r2SCAN gives MgHfCuIn (P4mm) a volume of 19 Å³ per atom. r2SCAN predicts that CaCuGa4 (Cmcm) has a volume of 18 Å³ per atom. r2SCAN predicts that Ba2AgO2F (R-3m) has a volume of 23 Å³ per atom. r2SCAN+rVV10 predicts that Al(NO3)(SeO4)·7H2O (P-1) has a volume of 9 Å³ per atom. r2SCAN predicts that Tl2PdF6 (P-3m1) has a volume of 16 Å³ per atom. r2SCAN gives BaMnS3 (Pnma) a volume of 23 Å³ per atom. r2SCAN gives LaAuGa (P-6m2) a volume of 24 Å³ per atom. r2SCAN gives MgIrCu (Imma) a volume of 15 Å³ per atom. r2SCAN predicts that Ca3La2Rh2 (C2/m) has a volume of 30 Å³ per atom. r2SCAN predicts that LiCu2VSe4 (P-42m) has a volume of 24 Å³ per atom. r2SCAN gives AgAu6Al (P4/mmm) a volume of 17 Å³ per atom. r2SCAN+rVV10 predicts that Cs3SmP2S8 (P21/c) has a volume of 28 Å³ per atom. r2SCAN gives CoSnSb (Pmn21) a volume of 20 Å³ per atom. r2SCAN predicts that ZrRh4In3 (I4/mmm) has a volume of 17 Å³ per atom. r2SCAN gives ScHfIn (I4mm) a volume of 22 Å³ per atom. r2SCAN+rVV10 gives C15H22O2 (P21) a volume of 8 Å³ per atom.